Simulation summary

crystal; system; functional; mean bond length of Ag (inside a domain) [Å]; mean bond length of Ag (at the wall) [Å]; mean bond length of Ag (at the moving wall's transition state) [Å]
wurtzite AgI, 180° domain wall, (11-20) wall plane; (11-20) armchair IDB, ε_xx = ε_yy = +3% with z ∥ c; r²SCAN+rVV10; 2.845; 2.864; 2.847